DFT results

Calculations on the (001) surface of Cs2Ir9Al7Sb2 (P4/nmm) with r²SCAN+rVV10 yield a surface energy of 0.11 J/m². With r²SCAN, we obtain for the (110) surface plane of monoclinic Sc2Hf3Pt3Cu2Sn5 (C2) (remark: may be polar) a surface energy of 1.88 J/m². Calculations on the (001) surface plane of CaFe2O4-type strontium scandate with r²SCAN yield a surface energy of 1.22 J/m². Calculations on the (100) surface plane of monoclinic Sc2GeO5 (C2/c) with r²SCAN yield a surface energy of 1.10 J/m². Calculations on the (011) surface plane of orthorhombic copper(I) perrhenate (Cmcm) with r²SCAN+U+rVV10 yield a surface energy of 0.41 J/m². Calculations on the (100) surface of rock-salt MgSe (Fm-3m) with LDA yield a surface energy of 0.47 J/m². With r²SCAN+U, we obtain for the (010) surface plane of orthorhombic MgNiIr5CdB2 (Cmmm) (spin polarisation off) a surface energy of 1.86 J/m². With r²SCAN+rVV10, we obtain for the (110) surface plane of orthorhombic Cu3BSe3 (Pnma) a surface energy of 0.40 J/m². With r²SCAN, we obtain for the (110) surface plane of orthorhombic Ta3VNi2 (Fmm2) a surface energy of 2.76 J/m². Calculations on the (13-1) surface plane of monoclinic AgAu2Al3O6 (C2/m) with r²SCAN yield a surface energy of 1.00 J/m². Calculations on the (103) surface plane of tetragonal Cd14GeTe16 (P-42m) with r²SCAN+rVV10 yield a surface energy of 0.42 J/m². Calculations on the (101) surface plane of tetragonal niobium(IV) oxide (I41/amd) with r²SCAN yield a surface energy of 0.94 J/m². Calculations on the (221) surface plane of monoclinic Ag2CdGeTeSe3 (Cm) with r²SCAN+rVV10 yield a surface energy of 0.43 J/m². With r²SCAN, we obtain for the (100) surface plane of cubic hafnium pyroarsenate (Pa-3) a surface energy of 0.73 J/m². Calculations on the (100) surface of Cu6Mg3Zn4Al4Se16 (P1) with r²SCAN yield a surface energy of 0.45 J/m². Calculations on the (10-1) surface plane of monoclinic CoNiSi2 (P21) (spin polarisation off) with r²SCAN yield a surface energy of 1.44 J/m². With r²SCAN+U, we obtain for the (111) surface of Cs2CrO4 (Pnma) (no spin) a surface energy of 0.26 J/m². With r²SCAN, we obtain for the (11-1) surface plane of monoclinic Cs2PbS3 (C2/m) a surface energy of 0.14 J/m². In experiments on Na (bcc, Im-3m), the mean surface energy is 0.273 J/m² (polycrystal, ultrasonic measurement). With r²SCAN, we obtain for the (001) surface of Na (P42/mnm) a surface energy of 0.24 J/m². Calculations on the (122) surface plane of orthorhombic diyttrium tricarbonate (Amm2) with r²SCAN (remark: may be polar) yield a surface energy of 0.67 J/m². With r²SCAN, we obtain for the (11-1) surface plane of monoclinic Sr2Ca3Si2N6 (C2/m) a surface energy of 0.86 J/m². With r²SCAN, we obtain for the (201) surface plane of tetragonal Ga4BN5 (P-4m2) (remark: may be polar) a surface energy of 1.95 J/m². Calculations on the (011) surface plane of monoclinic LuAM (P21/c) with r²SCAN yield a surface energy of 1.49 J/m². Calculations on the (110) surface plane of tetragonal LaCo2B2C (I4/mmm) with r²SCAN+rVV10 yield a surface energy of 1.53 J/m².